Crystal & Space group & Case & Theory & Remark & Result \\
\hline
2H-AlN & - & Re atom occupying an Al lattice site, charge -1, spin 5/2, about C3v symmetry, nucleus: N with 3 Al at 1.85 Å and 1 Re at 2.09 Å, 2.09 Å from the atom with the most spin & PBEsol on HSE06 geometries & - & isotropic ¹⁴N hyperfine coupling a -0.59 MHz; axial ¹⁴N hyperfine coupling b (A∥ = a + 2b) -0.50 MHz; quadrupole coupling eQVzz/h of ¹⁴N 0.86 MHz; net spin on the atom (in its Voronoi cell) 0.221 electrons \\
BN & F-43m & Si atom occupying a B lattice site, charge 0, spin 1/2, about C3v symmetry, nucleus: N with 4 B at 1.57 Å, 4.67 Å from the atom with the most spin & DD-PBE0 on HSE06 geometries & this charge is never the stable one; the cell is far too small for this state & isotropic ¹⁴N hyperfine coupling a 13.9 MHz; axial ¹⁴N hyperfine coupling b (A∥ = a + 2b) 0.02 MHz; quadrupole coupling eQVzz/h of ¹⁴N -0.04 MHz; net spin on the atom (in its Voronoi cell) 0.004 electrons \\
beta-Si3N4 & - & interstitial Ir, charge +2, spin 1/2, about Ci symmetry, nucleus: N with 3 Si at 1.78 to 1.81 Å and 1 Ir at 2.26 Å, 2.26 Å from the atom with the most spin, mean of 2 alike & DFT-HSE06 & - & isotropic ¹⁴N hyperfine coupling a 2.00 MHz; axial ¹⁴N hyperfine coupling b (A∥ = a + 2b) 0.34 MHz; quadrupole coupling eQVzz/h of ¹⁴N 0.84 MHz; field-gradient asymmetry η 0.50; net spin on the atom (in its Voronoi cell) 0.002 electrons; net s spin on the atom (in its PAW sphere) 0.001 electrons \\
alpha-GaN & - & Si–N defect pair (Si_Ga–N_i), charge +1, spin 1/2, about Cs symmetry, nucleus: N with 4 Ga at 1.92 to 1.95 Å, 2.85 Å from the atom with the most spin, mean of 2 alike & DD-PBE0 on HSE06 geometries & - & isotropic ¹⁴N hyperfine coupling a 4.37 MHz; axial ¹⁴N hyperfine coupling b (A∥ = a + 2b) 1.27 MHz; quadrupole coupling eQVzz/h of ¹⁴N -0.65 MHz; net spin on the atom (in its Voronoi cell) 0.022 electrons \\
monoclinic Ga2O3 & - & Fe–N defect pair (Fe_Ga–N_O), charge +1, spin 5/2, on the Ga site with 6 O at a mean 2.00 Å and the O site with 3 Ga at a mean 1.87 Å, about Cs symmetry, nucleus: N with 1 O at 1.51 Å, 2 Ga at 1.96 Å and 1 Fe at 2.09 Å, part of the defect, 2.09 Å from the atom with the most spin & DD-PBE0 on HSE06 geometries & - & isotropic ¹⁴N hyperfine coupling a 8.68 MHz; axial ¹⁴N hyperfine coupling b (A∥ = a + 2b) 1.33 MHz; quadrupole coupling eQVzz/h of ¹⁴N 8.27 MHz; net spin on the atom (in its Voronoi cell) 0.100 electrons \\
Si2N2O & Cmc21 & Al–O defect pair (Al_Si–O_N), charge +1, spin 1/2, about C1 symmetry, nucleus: N with 2 Si at 1.70 to 1.71 Å and 1 Al at 1.78 Å, 2.87 Å from the atom with the most spin & r2SCAN on HSE06 geometries & in a test radical the isotropic part was over 25% off the all-electron value & isotropic ¹⁴N hyperfine coupling a 7.65 MHz; axial ¹⁴N hyperfine coupling b (A∥ = a + 2b) 3.94 MHz \\